Calculated properties

When VCo (Pm-3m) (+3% uniaxial strain along [111], other dimensions held) is calculated with WC, the density of states within about 0.2 eV of the Fermi level is 1.053 states/eV per atom, the mean Fermi velocity is 2.563 10⁵ m/s, the spin polarisation near the Fermi level is 70.52 % and the largest spin moment on one atom is 1.212 μB. We ran PBEsol on Ca3GeSe4 (P4/mmm) and found that its hole mass (harmonic mean over directions) is 0.157 m_e, its shear modulus (Hill average) is 34.86 GPa, its Young's modulus (Hill average) is 86.33 GPa, its elastic constant C11 is 102.7 GPa and its elastic constant C12 is 46.30 GPa. When La2CoPt3Ge4 (P-4m2) (spins alternating (110) planes) is calculated with v2-sregTM, the net moment is 0.00 μB/atom. When Ti₅Ta (P6/mmm) is calculated with optB88-vdW, the density of states within about 0.2 eV of the Fermi level is 1.204 states/eV per atom. We ran PBEsol on In₄RhLa₂Si₂ (I4/mmm) and found that its elastic constant C33 is 163.2 GPa, its elastic constant C44 is 40.70 GPa, its Poisson's ratio (Hill average) is 0.263, its longitudinal speed of sound in a polycrystal is 4.406 km/s, its transverse speed of sound in a polycrystal is 2.499 km/s and its elastic Debye temperature is 290.2 K. When Fe3AlGe2 (P6/mmm) (spins ferromagnetic) is calculated with WC, the density of states within about 0.4 eV of the Fermi level is 0.631 states/eV per atom, the spin polarisation near the Fermi level is -54.34 % and the largest spin moment on one atom is 1.447 μB. We ran HSE06 on KCsTeF₆ (P312) and found that its calculated band gap is 5.37 eV. When Rh₃TiB (Pm3̄m) is calculated with PBEsol, the longitudinal speed of sound in a polycrystal is 6.416 km/s, the transverse speed of sound in a polycrystal is 3.391 km/s and the elastic Debye temperature is 479.5 K. When D022 NbAl3 (I4/mmm) is calculated with HSE06, the volume is 15.7 Å³/atom. We ran PBEsol on FeAlCa₆O₂ (Fm3̄m) and found that its density of states within about 0.2 eV of the Fermi level is 1.079 states/eV per atom, its spin polarisation near the Fermi level is -71.32 % and its largest spin moment on one atom is 2.695 μB. When PbBeMgGeAs₄ (C2) is calculated with evGW0@r²SCAN (remark: doubtful), the calculated smallest direct gap is 0.627 eV. We ran HSE06 on AgScCa₂S₄ (P2/m) (-1.2% uniaxial strain along [100]) and found that its longest distance from Ca to its first shell of neighbours is 2.899 Å and its mean transverse strain is 0.334 %. We ran PBEsol on CuPtBa₂ (R3m) and found that its elastic constant C13 is 6.31 GPa, its elastic constant C33 is 21.11 GPa, its elastic constant C44 is 2.51 GPa and its Poisson's ratio (Hill average) is 0.334. When In2Ga2SSe3 (Pm) is calculated with r²SCAN+rVV10 (remark: doubtful: it includes the strain energy of another functional's geometry), the energy of formation is -0.67 eV/atom. When PbZnCdSe₄ (I4̄) is calculated with PBEsol, the volume is 27.1 Å³/atom. When Mo₅Ti₃ (P4/mmm) is calculated with r2SCAN, the volume is 15.7 Å³/atom. We ran TM on SnPb₂SiSb₄ (I4̄) (at 4.5 GPa) and found that its volume is 25.3 Å³/atom. When Hg₂SiS₄ (I4̄2m) is calculated with PBEsol, the bulk modulus is 35 GPa. We ran WC on Hf4N2O5 (I4cm) and found that its hole mass (harmonic mean over directions) is 1.666 m_e. We ran PET-OMat-S (machine-learned potential) on CuTiSc (Cmmm) and found that its shear modulus (Hill average) is 40.80 GPa, its Young's modulus (Hill average) is 106.0 GPa, its Poisson's ratio (Hill average) is 0.299, its longitudinal speed of sound in a polycrystal is 5.336 km/s, its transverse speed of sound in a polycrystal is 2.859 km/s and its elastic Debye temperature is 367.3 K. When RbCdInCl6 (P312) is calculated with PET-MAD-S 1.6+D3(BJ) (machine-learned potential) (remark: without LO-TO splitting), the top optical phonon is 276 cm-1. We ran MACE-MPA-0 (machine-learned potential) on Sn₄Ge₂STe₅ (P3m1) and found that its lowest optical phonon at the zone centre (negative if imaginary) is 18.29 cm⁻¹. When CaBeNH (P3m1) is calculated with r2SCAN, the mean electron mass is 0.62 m_e. We ran r2SCAN on CdPb₄S₂Se₃ (R3̄m) (on the lattice of Pb4MgS2Se3) (remark: doubtful) and found that its mean electron mass is 0.24 m_e. When Ni₃Sr₄Sb (Pmm2) is calculated with vdW-DF2, the density of states within about 0.2 eV of the Fermi level is 0.612 states/eV per atom. We ran MACE-MPA-0 (machine-learned potential) on Ba₂C₃ (Pnnm) (remark: doubtful) and found that its lowest optical phonon at the zone centre (negative if imaginary) is 58.45 cm⁻¹. We ran HSE06 on Nb₂MnS₄Se₂ (P3m1) (spins ferromagnetic) and found that its density of states within about 0.4 eV of the Fermi level is 0.274 states/eV per atom, its spin polarisation near the Fermi level is -22.95 % and its largest spin moment on one atom is 3.804 μB. When Ga₂Al₄AsBi₅ (P3m1) is calculated with PET-OMAD-S (machine-learned potential), the lowest optical phonon at the zone centre (negative if imaginary) is 21.54 cm⁻¹. We ran r²SCAN+D3(BJ) on NbSiSe (P4/nmm) (+1.6% biaxial strain in the (001) plane) and found that its density of states within about 0.2 eV of the Fermi level is 0.400 states/eV per atom, its energy relative to the unstrained cell is 7.299 meV/atom and its mean in-plane stress, positive in tension is 4.159 GPa. We ran PBEsol on a nanosheet of W₂S₂SeTe and found that its energy of formation is -0.59 eV/atom. When WScN₃ (R3c) (on the lattice of YWN3) is calculated with r2SCAN, the mean distance to the nearest neighbour is 1.970 Å and the mean distance from the Sc site to its 6 nearest neighbours is 2.302 Å. When VCoSr₂O₆ (Fm3̄m) is calculated with r2SCAN, the volume is 10.9 Å³/atom.